Calculated properties

crystal  symmetry  system  theory  remark  result
MgBeSe2  Cm  (010) surface, 9.6 Å film  r2SCAN meta-GGA  -  surface energy γ 0.45 J/m2
alpha-TeO2  #92  palladium at the tellurium position, 1/8 substitution  PBEsol+DMFT  -  largest lasting magnetic moment of any d shell in the paramagnetic regime 0.039 Bohr magnetons; max. instantaneous d moment 1.112 Bohr magnetons
orthorhombic Fe3Al2  #43  -  DFT (PBEsol)  -  volume 12.1 Å³ per atom
(010)-oriented orthorhombic Rb2CdO2 surface  #60  t_film = 9.5 Å  HSEsol  -  calculated minimum direct energy gap 1.976 eV
Cu4In4Se5S3  Imm2  -  r2SCAN meta-GGA  -  enthalpy of formation -0.59 eV/atom
tetragonal PtPd3Au2  #123  -  EAM (force field)  -  Hill shear modulus 44.28 GPa; Young's modulus (Voigt–Reuss–Hill average) 123.5 GPa; elastic constant C11 284.6 GPa; elastic constant C12 141.9 GPa; elastic constant C13 173.5 GPa; elastic constant C33 217.3 GPa
Co5Si3  P63/mcm  Cu substituting for Co (8-fold site), 1 in 20  PET-OMat-S (machine-learned potential)  -  substitution energy 0.90 eV
(100)-oriented tetragonal Fr2HgF2Cl2 surface  #139  t_film = 12.4 Å  HSE06 hybrid DFT  -  mean nearest-neighbour (NN) spacing 2.623 Å; geometric slab thickness excluding atomic radii 10.43 Å; shortest interatomic distance 2.403 Å
tetragonal ordered Rb0.8K0.2F  #87  -  DFT-LDA  doubtful: it includes the strain energy of another functional's geometry  enthalpy of formation -2.83 eV/atom
TaPt2  Immm  -  MVS  -  density of electronic states g(E) within roughly 0.2 eV on either side of the Fermi level 0.507 states/eV per atom; average v_F 6.295 10⁵ m/s
ZrSnS4  -  bismuth at the tin position in a sheet, 1/6 substitution  HSE06 hybrid DFT  doubtful: the cell isn't fully relaxed  substitution energy 1.33 eV
(001)-oriented monoclinic Mg6Pt5Ag surface  #10  t_film = 6.8 Å  DFT (PBEsol)  doubtful  density of electronic states g(E) within roughly 0.2 eV on either side of the Fermi level 0.306 states/eV per atom
tetragonal YCo2B2C  #139  -  HSE06 hybrid DFT  doubtful: the average over energy may be far from the value at the Fermi level itself, and can even change the other way  density of electronic states g(E) within roughly 0.4 eV on either side of the Fermi level 0.378 states/eV per atom
BaBi2O6  P-31m  (11-20) surface, 5.6 Å film  r2SCAN+D4  -  ionization potential (IP) 7.45 eV
orthorhombic Ba3CaMg  #63  -  OFR2  -  density of electronic states g(E) within roughly 0.2 eV on either side of the Fermi level 1.506 states/eV per atom
HfTi2V2N5  I4/mmm  (110) surface, 8.5 Å film  DFT-LDA  doubtful: it includes the strain energy of another functional's geometry  surface energy γ 1.68 J/m2